{"compound": "4H-SiC", "space_group": "P63mc", "system": "S on C's site next to interstitial H, 4H polytype, charge +1, on the C site with 4 Si at 1.89 Å, atom: S with 4 Si at 2.17 to 2.34 Å, part of the defect", "method": "PBEsol ΔSCF on r2SCAN geometries", "remark": "such values missed their lab check, which had only other elements", "S 2p BE shift referenced to the sulfur-on-carbon defect with charge +2 [eV]": -0.78}